DFT results

trigonal ordered Zr0.75Ti0.25Re2 (space group P3m1, no. 156)
functional: AM05
remark: doubtful: it includes the strain energy of another functional's geometry
E_f: -0.30 eV atom⁻¹

orthorhombic cobalt nickel germanide CoNiGe2 (space group Pmn21, no. 31), (100) slab, 3.4 Å film
functional: SevenNet-0 (machine-learned potential)
surface energy σ: 0.91 J m-2

rhombohedral ordered ZnS0.6Se0.4 (space group R3m, no. 160), (11-20) slab, 3.9 Å film
functional: RPBE
remark: doubtful: it includes the strain energy of another functional's geometry
surface energy σ: 0.23 J m-2

A15 Mo3Pt, neutral platinum-on-molybdenum antisite defect, 32-atom cell
functional: PBEsol
electronic DOS in a window of about ±0.4 eV centered on the Fermi energy: 0.896 states/eV per atom

hexagonal iron palladium (FePd) (space group P63/mmc, no. 194)
functional: MEAM (force field)
elastic constant C44: 28.09 GPa
ν (Hill average): 0.381
polycrystalline P-wave velocity: 4.819 km/s
polycrystalline shear wave velocity: 2.115 km/s
Debye temperature from elastic constants: 297.5 K

monoclinic intermetallic CoPd (space group C2/m, no. 12), (001) slab, 8.7 Å film
functional: BLYP
remark: doubtful: it includes the strain energy of another functional's geometry
surface energy σ: 1.20 J m-2

tetragonal ordered SrZr0.5Ti0.5O3 (space group I4/m, no. 87), (100) slab, 11.4 Å film
functional: HSE06
ionization potential: 7.02 eV

marcasite-type FeP2 (space group Pnnm), (010) surface, 14.0 Å film
functional: LAK
remark: doubtful
electron affinity: 5.09 eV